Computed values

MoCl5(ads) → MoCl4(ads) + Cl(ads) on MoSi2(112) (tetragonal, Si termination, I precoverage 5.6 nm⁻²), lateral cell area: 1.24 nm²
functional: harmonic transition-state theory on rev-vdW-DF2
remark: this method missed its lab check on clean surfaces' barriers; the surface itself rearranges; the layer rearranges into a higher form than its reference, and a lower one may exist; the search may have missed a lower arrangement of the layer; any barrier to entering the layer is left out
log10 of the reaction probability per collision from the gas (300 °C, if the layer doesn't block it): 0.0

the reaction HCOOH* → HCO* + OH* on Ru(10-15) precovered with 1.8 (Cp) per nm², 1.69 nm² cell
functional: harmonic transition-state theory on rev-vdW-DF2
remark: this method missed its lab check on clean surfaces' barriers; any barrier to entering the layer is left out
log10 of the reaction probability per collision from the gas (300 °C, if the layer doesn't block it): 0.0

cleavage of SiH2I2* into SiH2I* + I* on a NbSi2(10-12) slab terminated by Si and pre-covered by 3.9 N(CH3)2 per nm², lateral cell area: 1.53 nm²
functional: harmonic transition-state theory on r2SCAN+rVV10//rev-vdW-DF2
remark: the same calculation in rev-vdW-DF2 missed its lab check on clean surfaces' barriers; the layer rearranges into a higher form than its reference, and a lower one may exist; any barrier to entering the layer is left out; only an estimate, as no saddle converged
log10 of the reaction probability per collision from the gas (300 °C, if the layer doesn't block it): -7.7

reaction Ni(CO)4* → Ni(CO)3* + CO* on Ni-terminated δ-Ni2Si(100) (axes b < a < c) precovered with 5.7 CH3 per nm², lateral cell area: 1.05 nm²
functional: harmonic transition-state theory on rev-vdW-DF2
remark: this method missed its lab check on clean surfaces' barriers; the layer rearranges into a higher form than its reference, and a lower one may exist; the saddle is mainly another motion than the bond's breaking; may be too fast, as any rise to the separated fragments isn't counted
log10 of the reaction probability per collision from the gas (300 °C, if the layer doesn't block it): 0.0

the reaction MoOCl3* → MoCl3* + O* on Mo(110) precovered with 10.7 NH per nm², 1.12 nm² cell
functional: harmonic transition-state theory on r2SCAN+rVV10//rev-vdW-DF2
remark: the same calculation in rev-vdW-DF2 missed its lab check on clean surfaces' barriers; the layer rearranges into a higher form than its reference, and a lower one may exist; may be too fast, as any rise to the separated fragments isn't counted; further bonds break past the saddle
log10 of the reaction probability per collision from the gas (300 °C, if the layer doesn't block it): 0.0

the reaction ScCp2Cl* → ScCpCl* + (Cp)* on Al/Sc-terminated Al3Sc(111) precovered with 10.3 Sc per nm², 2.03 nm² cell
functional: harmonic transition-state theory on RPBE//rev-vdW-DF2
remark: the program warned about an electronic state; DFT didn't follow the whole path; may be too fast, as any rise to the separated fragments isn't counted
log10 of the reaction probability per collision from the gas (300 °C): 0.0

the reaction SiH2I2* → SiH2I* + I* on Si-terminated TaSi2(10-12) precovered with 7.9 CH3 per nm², 1.53 nm² cell
functional: harmonic transition-state theory on r2SCAN+rVV10//rev-vdW-DF2
remark: the same calculation in rev-vdW-DF2 missed its lab check on clean surfaces' barriers; the layer has a lower arrangement that the search missed; the surface itself rearranges; a lower path, on which other bonds change too, may exist; the barrier may be too low, as DFT didn't follow the whole path
log10 of the reaction probability per collision from the gas (300 °C, if the layer doesn't block it): -19.5

IrF6* → IrF5* + F* on Al/Ir-terminated IrAl(110) with 6.8 preadsorbed CH3 per nm², lateral cell area: 1.02 nm²
functional: harmonic transition-state theory on optB88-vdW//rev-vdW-DF2
remark: the same calculation in rev-vdW-DF2 missed its lab check on clean surfaces' barriers; the saddle has no imaginary mode on a rigid slab; any barrier to entering the layer is left out; may be too fast, as any rise to the separated fragments isn't counted
log10 of the reaction probability per collision from the gas (300 °C, if the layer doesn't block it): 0.0

the reaction CH3CH2I* → C2H5* + I* on Ir(111) precovered with 1.9 (EtCp) per nm², 1.61 nm² cell
functional: harmonic transition-state theory on optB88-vdW//rev-vdW-DF2
remark: the same calculation in rev-vdW-DF2 missed its lab check on clean surfaces' barriers; any barrier to entering the layer is left out; further bonds break past the saddle
log10 of the reaction probability per collision from the gas (300 °C, if the layer doesn't block it): 0.0

CH3OH(a) → CH3(a) + OH(a) on Rh(211) precovered with 9.4 × 10¹⁴ CO/cm², lateral cell area: 1.07 nm²
functional: harmonic transition-state theory on RPBE//rev-vdW-DF2
log10 of the reaction probability per collision from the gas (300 °C, if the layer doesn't block it): -28.4

cleavage of SiH3N(CH3)2* into SiH2N(CH3)2* + H* on a NiSi2(111) slab terminated by Si and pre-covered by 5.2 CH2CHCH2 per nm², lateral cell area: 1.15 nm²
functional: harmonic transition-state theory on r2SCAN+rVV10//rev-vdW-DF2
remark: the same calculation in rev-vdW-DF2 missed its lab check on clean surfaces' barriers; the layer has a lower arrangement that the search missed; the surface itself rearranges; the search may have missed a lower arrangement of the layer; the barrier may be too low, as DFT didn't follow the whole path; may be too fast, as any rise to the separated fragments isn't counted
log10 of the reaction probability per collision from the gas (300 °C, if the layer doesn't block it): -18.1

reaction CoCp(CO)2* → Co(cyclo[CCHCHCHCH])(CO)2* + H* on Si-terminated CoSi2(111) precovered with 2.7 N(CH3)2 per nm², lateral cell area: 1.49 nm²
functional: harmonic transition-state theory on RPBE//rev-vdW-DF2
remark: may be too fast, as any rise to the separated fragments isn't counted
log10 of the reaction probability per collision from the gas (300 °C, if the layer doesn't block it): -22.6

CoCl2* → CoCl* + Cl* on Al-precovered Al/Co-terminated CoAl(110) (14.3 Al/nm²), lateral cell area: 0.91 nm²
functional: harmonic transition-state theory on RPBE//rev-vdW-DF2
log10 of the reaction probability per collision from the gas (300 °C): 0.0

decomposition of SiH2Cl2* into SiH2Cl* and Cl* over Si-terminated C54 TiSi2(111) with N(CH3)2 preadsorbed at 3.7 × 10¹⁴ cm⁻², lateral cell area: 1.36 nm²
functional: harmonic transition-state theory on optB88-vdW//rev-vdW-DF2
remark: the same calculation in rev-vdW-DF2 missed its lab check on clean surfaces' barriers; the layer rearranges into a higher form than its reference, and a lower one may exist; any barrier to entering the layer is left out
log10 of the reaction probability per collision from the gas (300 °C, if the layer doesn't block it): -9.4

reaction Pt(CH2CHCH2)2* → Pt(CH2CHCH2)(CH2CHCH)* + H* on Si-terminated PtSi(011) (axes b < a < c) precovered with 3.8 CH3 per nm², lateral cell area: 1.58 nm²
functional: harmonic transition-state theory on r2SCAN+rVV10//rev-vdW-DF2
remark: the same calculation in rev-vdW-DF2 missed its lab check on clean surfaces' barriers; the barrier may be too high, as the path starts above the reactants' lowest state; the layer rearranges into a higher form than its reference, and a lower one may exist; the barrier may be too low, as DFT didn't follow the whole path; may be too fast, as any rise to the separated fragments isn't counted
log10 of the reaction probability per collision from the gas (300 °C, if the layer doesn't block it): 0.0

bond scission in AlI3* forming AlI2* + I* on Al-terminated θ-CuAl2(001) after preadsorption of 8.2 Cl atoms nm⁻², lateral cell area: 1.46 nm²
functional: harmonic transition-state theory on r2SCAN+rVV10//rev-vdW-DF2
remark: the same calculation in rev-vdW-DF2 missed its lab check on clean surfaces' barriers; the surface itself rearranges; the layer rearranges into a higher form than its reference, and a lower one may exist; any barrier to entering the layer is left out; may be too fast, as any rise to the separated fragments isn't counted
log10 of the reaction probability per collision from the gas (300 °C, if the layer doesn't block it): -6.1

the reaction Al(iPr-amd)Cl2* → AlCl2* + iPr-amd* on Al/Ni-terminated NiAl(110), iPr-amd: N,N'-diisopropylacetamidinate
functional: harmonic transition-state theory on r2SCAN+rVV10//rev-vdW-DF2
remark: the same calculation in rev-vdW-DF2 missed its lab check on barriers
log10 of the reaction probability per collision from the gas (300 °C): -0.5

Si2H6* → SiH3SiH2* + H* over RuSi(110) in the CsCl structure type, Ru/Si-terminated, carrying 2.1 TMM/nm², 0.97 nm² cell, tmm: trimethylenemethane
functional: harmonic transition-state theory on optB88-vdW//rev-vdW-DF2
remark: the same calculation in rev-vdW-DF2 missed its lab check on clean surfaces' barriers
log10 of the reaction probability per collision from the gas (300 °C, if the layer doesn't block it): 0.0

the reaction RhCl(CO)2* → RhCl(CO)* + CO* on Al/Rh-terminated RhAl(110) precovered with 5.9 Cl per nm², 1.01 nm² cell
functional: harmonic transition-state theory on RPBE//rev-vdW-DF2
remark: may be too fast, as any rise to the separated fragments isn't counted
log10 of the reaction probability per collision from the gas (300 °C, if the layer doesn't block it): -10.2

reaction Al(CH3CH(CH2)CH3)3* → Al(CH3CH(CH2)CH3)2* + CH3CH(CH2)CH3* on Al-terminated RuAl(100) precovered with 6.2 CO per nm², lateral cell area: 1.61 nm²
functional: harmonic transition-state theory on r2SCAN+rVV10//rev-vdW-DF2
remark: the same calculation in rev-vdW-DF2 missed its lab check on clean surfaces' barriers; the barrier may be far too high, as the path may not begin at the reactant's lowest pose; the layer rearranges into a higher form than its reference, and a lower one may exist; any barrier to entering the layer is left out; only an estimate, as no saddle converged; may be too fast, as any rise to the separated fragments isn't counted
log10 of the reaction probability per collision from the gas (300 °C, if the layer doesn't block it): -3.8

elementary step SiH2Cl2* → SiH2Cl* + Cl* on the Si termination of Mo3Si(110) at 17.7 nm⁻² Mo precoverage, lateral cell area: 1.35 nm²
functional: harmonic transition-state theory on RPBE//rev-vdW-DF2
remark: may be too fast, as any rise to the separated fragments isn't counted; a reactant or product has no intact minimum; further bonds break past the saddle
log10 of the reaction probability per collision from the gas (300 °C): -2.1